Formula, Space group, Functional, Density of states within about 0.4 eV of the Fermi energy [states/eV per atom]
orthorhombic VWMo2Si8, "Cmm2, No. 35", r²SCAN+rVV10+SOC, 0.250